DFT results

O vacancy with added F near the interface of SiO2 on the polar faces of 4H-SiC (model 3), 0.8 Å into a-SiO2 from interface 1 (a-SiO2 on Si-face (0001) 4H-SiC)
functional: HSE06
remark: one site in one model; the passivant doesn't stay bonded at the defect
net spin moment, q = -1: 0.00 Bohr magnetons
nearest-neighbour distance of the F atom (F–Si), q = -1: 1.639 Å
intrinsic atomic orbital (IAO) partial charge of F in charge state -1: -0.55 e

Ga dangling bond (backed by three N) with Si in place of the Ga near the interface of HfO2 on GaN(0001), 0.7 Å from the HfO2/Ga-face GaN(0001) interface (interface 1), on the GaN side
functional: HSE06
remark: one site in one model
net spin moment, q = 0: 0.00 Bohr magnetons
nearest-neighbour distance of the Si atom (Si–N), q = 0: 1.906 Å
intrinsic atomic orbital (IAO) partial charge of Si in charge state 0: 0.69 e